DFT-HSE06 run on InGa4As4Sb (Cm), (010) surface, 8.2 Å film finished: ionization potential = 5.24 eV
DFT-PBEsol run on CaAgBi (No. 186), (10-10)-oriented surface, 4.2 Å film finished: ionization potential = 4.10 eV
DFT (LDA) run on CsRbH2Cl4 (I422), (100) surface, 14.3 Å film finished: ionization potential = 7.09 eV
AM05 run on BaPdS2 (No. 63), (1 1 0)-oriented surface, 17.0 Å film finished: ionization potential = 3.08 eV
DFT-HSE06 run on BaSrNCl (No. 160), (11-20)-oriented surface, 15.7 Å film finished: ionization potential = 2.88 eV
DFT-PBEsol run on Mg2CdZnSe4 (No. 121), (1 0 0)-oriented surface, 11.8 Å film finished: ionization potential = 5.96 eV
HSE12 run on Mn2CuAs2O8 (P-1), (001) surface, 12.3 Å film finished: ionization potential = 7.46 eV
HISS run on Sr2OPo (P4/nmm), (001) surface, 9.5 Å film finished: ionization potential = 4.93 eV
DFT-PBEsol run on Li2O (lithium oxide) (No. 225), (1 1 0)-oriented surface, 8.1 Å film finished: ionization potential = 4.91 eV
HSE03 run on HfS2Cl2, point defect I_Cl in a sheet, 1 in 12 finished: ionization potential = 6.57 eV
HISS run on Pb3Sn3SeTe5 (No. 10), (1 1 0)-oriented surface, 7.7 Å film finished: ionization potential = 5.17 eV
DFT-PBEsol run on Sr2MgS3 (No. 164), (10-10)-oriented surface, 3.5 Å film finished: ionization potential = 3.66 eV
DFT-HSE06 run on Rb2AgCoCl6 (No. 164), (10-10)-oriented surface, 17.8 Å film finished: ionization potential = 6.05 eV
DFT-PBEsol run on KHS (potassium hydrosulfide) (No. 160), (11-20)-oriented surface, 7.4 Å film finished: ionization potential = 4.80 eV
HISS run on BeZnTe2, film with its surfaces parallel to the (010) planes, about 8 Å thick ({11-20} on the underlying hexagonal axes), with S for the outermost Te finished: ionization potential = 6.40 eV
DFT-HSE06 run on SnInSbTe4 (R3m), sheet, 1 layer (remark: doubtful) finished: ionization potential = 5.43 eV
r2SCAN+SOC run on WMoS3Se, neutral point defect Va_S (site 3 of 3) in a sheet, 36-atom cell (remark: doubtful) finished: ionization potential = 5.93 eV
r2SCAN+D4 run on LiTlCl4 (No. 12), freestanding sheet, 2 layers finished: ionization potential = 8.43 eV
DFT-r2SCAN run on HoSF (P4/nmm), (100) surface, 3.7 Å film finished: ionization potential = 6.64 eV
DFT-PBEsol run on Cs2PbBr4 (No. 12), (1 0 0)-oriented surface, 18.7 Å film finished: ionization potential = 5.29 eV
r2SCAN+D3(BJ) run on InAlCl6 (No. 5), freestanding sheet, 1 layer finished: ionization potential = 8.33 eV
vdW-DF-C09 run on LaTaO4 (lanthanum tantalate) (No. 88), (1 0 1)-oriented surface, 14.6 Å film finished: ionization potential = 5.18 eV
DFT-r2SCAN run on K2Na2HgAs2 (No. 166), (11-20)-oriented surface, 5.3 Å film finished: ionization potential = 3.01 eV
rev-vdW-DF2 run on Hg2Zn3Se4Te (No. 160), (0 1 0)-oriented surface, 8.4 Å film finished: ionization potential = 5.52 eV
DFT-r2SCAN run on perovskite YGaO3, (0 0 1)-oriented surface, 7.9 Å film finished: ionization potential = 6.26 eV
DFT-HSE06 run on MgCdS2 (No. 115), (1 0 0)-oriented surface, 10.2 Å film finished: ionization potential = 6.67 eV
DFT-HSE06 run on FeN4 (iron tetranitride) (No. 2), (1 1 0)-oriented surface, 3.6 Å film finished: ionization potential = 5.18 eV
DFT-r2SCAN run on CsScCdBr6 (No. 149), (11-20)-oriented surface, 7.0 Å film finished: ionization potential = 7.32 eV
r2SCAN+rVV10 run on PbGe2Br6 (No. 12), freestanding sheet, 1 layer finished: ionization potential = 6.81 eV
mBEEF run on ZrSeTe (No. 186), freestanding sheet, 1 layer finished: ionization potential = 5.20 eV
DFT (LDA) run on InAl3Sb4 (No. 160), (11-20)-oriented surface, 6.6 Å film finished: ionization potential = 4.95 eV
r2SCAN+rVV10 run on GeO2 (germanium dioxide) (No. 12), (0 0 1)-oriented surface, 15.1 Å film finished: ionization potential = 8.69 eV